First-principles data

r2SCAN+rVV10 gives an isolated sheet of romarchite (SnO) (1-layer slab) (remark: doubtful: it includes the strain energy of another functional's geometry) a formation energy of -1.37 eV/atom.
DFT-LDA predicts that the neutral H interstitial in delta′-Ti2N (30-atom simulation cell, Ti-rich chemical potentials) (remark: doubtful: it includes the strain energy of another functional's geometry) has an E_f of -1.03 eV.
r2SCAN meta-GGA gives substitutional In on the Zn site in ZnCuO2 in R3m (25% In substitution) (remark: doubtful) a lattice parameter c of 15.85 Å.
DFT (PBE) gives Sr3Ca in Pm-3m an atomic volume of 51.5 Å³ per atom.
rigid-ion Morse (force field) gives Si3GeO8 in Immm an atomic volume of 8.6 Å³ per atom.
r2SCAN+SOC predicts that substitutional Sr on the Th site (14-fold site) in Al2Th3 in P4/mbm (1 in every 18 substituted) (remark: doubtful: the cell's symmetry or starting geometry may have kept it from a lower structure) has an electronic density of states near the Fermi level (within about 0.4 eV) of 1.002 states/eV per atom.
DFT (PBE) predicts that the (11-20) surface of GeSi4C in P3m1 (5.4 Å film) (remark: doubtful: it includes the strain energy of another functional's geometry) has a γ_surf of 0.73 J/m².
DFT (PBE) predicts that TcCo3 in Pm-3m has a magnetic moment of 0.45 μB/atom.
PET-OMat-S (machine-learned potential) gives a neutral Ge-on-Si antisite (site 1 of 2) in Si2GeN4 in P21/m (28-atom simulation cell, with respect to the elemental phases) an E_f of 2.57 eV.
DFT-LDA gives TiHfO4(001) surface in P21/c (10.4 Å thick film) an electron affinity χ of 4.36 eV.
r2SCAN meta-GGA gives the (110) surface of Rb2SiF6 in Fm-3m (6.1 Å film) a γ_surf of 0.21 J/m².
DFT (PBEsol) predicts that the (11-20) surface of In3PAs2 in P3m1 (6.4 Å film) has an electron affinity χ of 4.62 eV.
DFT (PBE) predicts that Ni2PtPdGe2Si2 in Pm (remark: doubtful: it includes the strain energy of another functional's geometry) has a formation energy of -0.42 eV/atom.
DFT (PBE) predicts that VTaO5(010) surface in P21/m (3.7 Å thick film) has an ionization potential of 6.95 eV.
RPBE gives the (001) surface of LiI in Fm-3m (11.8 Å film) an electron affinity χ of 1.30 eV. Experimentally, LiI (Fm-3m) has an electron affinity of 1.4 eV.
DFT (PBE) gives TiVO4 in Cmmm an electronic density of states near the Fermi level (within about 0.4 eV) of 0.433 states/eV per atom, a degree of spin polarisation around EF of 92.90 % and a max. atomic spin moment ms of 0.953 Bohr magnetons.
r2SCAN+rVV10 gives ZrSeS2 in Pm a mh* (harmonic average over directions) of 0.608 m₀.
PET-OMat-S (machine-learned potential) predicts that MoCrCN in P-6m2 has a formation energy of -0.27 eV/atom.
SevenNet-l3i5 (machine-learned potential) predicts that AlScO3 in R3c (remark: without LO-TO splitting) has a top zone-centre optical mode of 683 1/cm.
DFT-LDA gives VGaC2(11-20) surface in P63mc (8.2 Å thick film) an ionization potential of 4.75 eV.
DFT (PBE) gives B substituting for C (site 1 of 2) in Hf5Al2C3 in R-3m (16.7% B) an electronic density of states near the Fermi level (within about 0.4 eV) of 0.363 states/eV per atom.
DFT-LDA gives the (10-10) surface of MgAg in R-3m (5.2 Å film) (remark: doubtful) an electronic density of states near the Fermi level (within about 0.2 eV) of 0.431 states/eV per atom.
DFT (PBEsol) predicts that the (110) surface of LiAlF4 in P-43m (5.9 Å film) has a γ_surf of 0.28 J/m².
DFT (PBE) gives substitutional Ga on the Sn site in SnZnCdO4 in Pmma (1 in every 4 substituted) a unit-cell edge length a of 6.207 Å, a b-axis lattice constant of 3.279 Å, a lattice parameter c of 9.058 Å, a ⟨dNN⟩ (dopant site, 6-fold coordination) of 2.082 Å and a relative change in mean atomic volume of -1.945 %.
PBE+D3 predicts that Ge7Si(110) surface in C2/m (13.0-Å-thick slab passivated with hydrogen) has a calculated lowest direct band-gap energy E_dir of 0.553 eV.
MACE-MPA-0 (machine-learned potential) gives a neutral O vacancy defect (next to 1 Ti) in Ti2PbBaO6 in I4mm (30-atom simulation cell, with respect to the elemental phases) (remark: doubtful: it relaxed to a cell whose proportions differ from the given one's by over 8%) an E_f of 5.10 eV.
HSE06@PBE predicts that substitutional C on the N site (site 3 of 4) in Ge2SiN4 in P21/m (1 in every 16 substituted) (remark: doubtful) has a calculated maximum gap around the Fermi energy of 1.876 eV.
DFT-LDA gives YTeF(100) surface in P4/nmm (12.2 Å thick film) an ionization potential of 4.85 eV.
DFT (PBEsol) predicts that TiSiO4 in P21 has an atomic volume of 20.5 Å³ per atom.
r2SCAN meta-GGA predicts that Al3In3P3Sb2As(10-10) surface in P31m (12.6 Å thick film) has an electron affinity χ of 3.91 eV.
DFT (PBE) gives AlIn4P4As(11-20) surface in R3m (6.2 Å thick film) (remark: doubtful: it includes the strain energy of another functional's geometry) a γ_surf of 0.61 J/m².
PBE0@PBE gives Ga2Al2GeO8 in C2/m a calculated maximum gap around the Fermi energy of 5.631 eV and a calculated highest occupied to lowest unoccupied eigenvalue gap of 5.631 eV.